Simulation summary

## amorphous SiO2 with 4.1 OH per nm², HfCl4 adsorbed on a full inhibitor layer of butyl(dimethylamino)dimethylsilane (bound by SiMe2(nBu)(NMe2) + H* → SiC6H15* + C2H7N; 2.1 per nm²), less one molecule per cell,, 1.45 nm² cell
transition-state theory on HSE06-D3(BJ)//r²SCAN+rVV10 results
remark: not checked against measurements; one patch of a glass that a learned potential made; the slab has a lower form; with estimated vibrations
Arrhenius activation energy of molecular desorption (250 °C): 1.07 eV
log10 of the rate constant of molecular desorption in s⁻¹ (150 °C): 5.1
log10 of the rate constant of molecular desorption in s⁻¹ (250 °C): 7.5
log10 of the rate constant of molecular desorption in s⁻¹ (350 °C): 9.1

## bare W(110), (cyclopentadienyl)trimethoxohafnium adsorbed on a full inhibitor layer of acetylacetone (enol) (bound by Hacac → C5H7O2* + ½ H2; 2.7 per nm²), less one molecule per cell,, 1.48 nm² cell
transition-state theory on r²SCAN+rVV10 results
remark: not checked against measurements; with estimated vibrations
Arrhenius activation energy of molecular desorption (250 °C): 2.36 eV
log10 of the prefactor of molecular desorption in s⁻¹ (250 °C): 24.4
log10 of the rate constant of molecular desorption in s⁻¹ (150 °C): -3.8
log10 of the rate constant of molecular desorption in s⁻¹ (250 °C): 1.6
log10 of the rate constant of molecular desorption in s⁻¹ (350 °C): 5.2

## a-Si₃N₄ with an areal density of 4.3 per nm² for NH₂ and 4.3 per nm² for NH, tricarbonyl(cycloheptatriene)molybdenum adsorbed on a full inhibitor layer of butanal (bound by butanal → C4H8O*; 0.9 per nm²), 1.16 nm² supercell
transition-state theory on HSE06-D3(BJ)//r²SCAN+rVV10 results
remark: not checked against measurements; one patch of a glass that a learned potential made; the slab has a lower form; with estimated vibrations
Arrhenius activation energy of molecular desorption (250 °C): 0.90 eV
log10 of the rate constant of molecular desorption in s⁻¹ (150 °C): 7.2
log10 of the rate constant of molecular desorption in s⁻¹ (250 °C): 9.3
log10 of the rate constant of molecular desorption in s⁻¹ (350 °C): 10.7

## bare Ru(0001), (cyclopentadienyl)tris(dimethylamido)hafnium adsorbed on a full inhibitor layer of iodoethane (bound by EtI → C2H4* + I* + ½ H2; 2.5 per nm²), less one molecule per cell,, 1.57 nm² cell
transition-state theory on r²SCAN+rVV10 results
remark: not checked against measurements; with estimated vibrations
Arrhenius activation energy of molecular desorption (250 °C): 2.26 eV
log10 of the prefactor of molecular desorption in s⁻¹ (250 °C): 23.9
log10 of the rate constant of molecular desorption in s⁻¹ (150 °C): -3.1
log10 of the rate constant of molecular desorption in s⁻¹ (250 °C): 2.1
log10 of the rate constant of molecular desorption in s⁻¹ (350 °C): 5.5